DFT results

When Ba4Tl3InBi4 [Cm] is calculated with optPBE-vdW (remark: doubtful), the electron band mass is 0.25 m_0.

We ran r2SCAN+rVV10 on tetragonal BeAg2GeSe4 [I-42m] (remark: doubtful: the gap is so narrow that the bands may be inverted) and found that its electron band mass is 0.08 m_0.

We ran DFT (PBEsol) on tetragonal NaLiRaSnSe4 [I-4] and found that its electron band mass is 0.25 m_0.

We ran AM05 on Ga3AlAsSb2P [Pm] (remark: doubtful) and found that its electron band mass is 0.06 m_0.

We ran HSE06 hybrid DFT on monoclinic MgScAlHfN4 [P2/m] and found that its electron band mass is 0.33 m_0.

We ran DFT (PBEsol) on rhombohedral KSc2NbO6 [R3] (remark: doubtful) and found that its electron band mass is 3.04 m_0.

When monoclinic PbN3Cl [P21/m] is calculated with DFT (PBEsol) (remark: doubtful), the electron band mass is 1.00 m_0.

We ran PBEsol+D3(BJ) on trigonal NaHgInBr6 [P312] and found that its electron band mass is 0.30 m_0.

When orthorhombic Ag2PbSiS2Se2 [Fmm2] is calculated with SCAN, the electron band mass is 0.35 m_0.

When hexagonal Ba3B2Hf3O12 [P-62m] is calculated with TASK, the electron band mass is 1.47 m_0.

We ran HSE06 hybrid DFT on tetragonal AgGaSnO4 [I-4] and found that its electron band mass is 0.34 m_0.

We ran r2SCAN+D3(BJ)-ATM on cubic BaSrYAsO6 [F-43m] and found that its electron band mass is 0.51 m_0.

We ran r2SCAN meta-GGA on monoclinic Cs2Au2Zn2TeSe3 [Cm] (remark: doubtful) and found that its electron band mass is 0.34 m_0.

We ran DFT-LDA on tetragonal NaLi2AuI4 [I-42m] and found that its electron band mass is 0.30 m_0.

When Ag3As11 [Cm] is calculated with DFT (PBEsol) (remark: doubtful: the gap is so narrow that the bands may be inverted), the electron band mass is 0.19 m_0.

We ran MS1 on rhombohedral RbRhSe2 [R3m] and found that its electron band mass is 0.37 m_0.

When monoclinic Ca5AsP7 [Cm] is calculated with DFT (PBEsol), the electron band mass is 0.46 m_0.

When rhombohedral Sr2AuP [R3m] is calculated with DFT (PBEsol), the electron band mass is 0.36 m_0.

We ran r2SCAN meta-GGA on orthorhombic Rb2Na2TiTe4 [C222] (remark: doubtful) and found that its electron band mass is 3.93 m_0.

We ran HISS+SOC on Cu2CdTiS2Se2 [C2] and found that its electron band mass is 0.85 m_0.

When hexagonal RbY2AgS4 [P-6m2] is calculated with DFT (PBEsol), the electron band mass is 0.68 m_0.

When orthorhombic CsAuCdTe2 [Cmme] is calculated with r2SCAN+rVV10 (remark: doubtful), the electron band mass is 0.42 m_0.

We ran vdW-DF on tetragonal AuBiF4 [I41/amd] and found that its electron band mass is 1.83 m_0.

We ran r2SCAN meta-GGA on CsBa2TaO5 [Immm] and found that its electron band mass is 0.93 m_0.